Compound & Case & Method & Remark & Log10 of the rate of crossing the barrier in s⁻¹ (from the gas at 1 Torr, per free site, 25 °C) & Log10 of the rate of crossing the barrier in s⁻¹ (from the gas at 1 Torr, per free site, 250 °C) & Log10 of the rate of crossing the barrier in s⁻¹ (from the gas at 1 Torr, per free site, 600 °C) & Log10 of the rate constant of crossing the barrier in s⁻¹ (from the adsorbed state, 25 °C) & Log10 of the rate constant of crossing the barrier in s⁻¹ (from the adsorbed state, 250 °C) \\
\hline
Si(111):H (1 H per top Si) & etch step (*Si)3Si• + NF3(g) → (*Si)3SiF + NF2(g) (the dangling bond taking F from NF3), 1.15 nm² cell & transition-state theory on r²SCAN+rVV10 & this method missed its lab check on barriers; semilocal DFT tends to lower or remove radicals' barriers & 2.7 & 2.9 & 3.2 & 10.7 & 11.6 \\